{"compound": "cubic O3Y2", "system": "N replacing O complexed with N replacing O (N_O–N_O), charge +3, spin 1/2, about C1 symmetry, nucleus: Y with 5 O at 2.13 to 2.29 Å and 1 N at 2.58 Å, 2.58 Å from the atom with the most spin", "method": "DD-PBE0 on HSE06 geometries", "remark": "the isotropic part lacks core polarization", "isotropic part of the ⁸⁹Y hyperfine tensor [MHz]": -9.22, "⁸⁹Y dipolar hyperfine coupling constant T (A∥ = A_iso + 2T) [MHz]": -1.56}